Computed values

* SnO₂ (tin oxide), two-dimensional crystal: LDA calculated direct gap Eg,dir 3.450 eV
* rhombohedral Ta₅CAs₄ [R-3m], at 3 GPa: r²SCAN density of states within about 0.2 eV of the Fermi energy 0.618 states/eV per atom
* hexagonal SrScCu₁₀ intermetallic [P6/mmm], at 4 GPa: GGA-PBE volumetric change -3.782 %
* orthorhombic NbWMo₂S₈ (niobium tungsten molybdenum sulfide) [Pmm2]: PBE+D3(BJ) d_max from Nb to its first coordination shell 2.451 Å